{"compound": "bare monoclinic ZrO2(-111)", "system": "surface Zr atom (bonded to 7 O, and to F of the adsorbate; 1.4 Å below the adsorbate-free surface's top heavy atom) beside reacted hexafluorobutadiene (split into C4F4 (on O and Zr) and 2 × F (on Zr)), coverage 0.75 per nm²", "method": "PBEsol ΔSCF on r²SCAN+rVV10 geometries", "remark": "its lab check passed, but had no case like this; other products may be lower; less sure for a transition metal in a compound", "E_B(Zr 3d5/2) − E_B(substrate Zr 3d5/2) [eV]": -0.13}